First-principles data

At the r²SCAN+rVV10 level, Li3TlCl6 (lithium thallium chloride) (space group C2, no. 5) shows an atomic volume of 21 Å3/atom.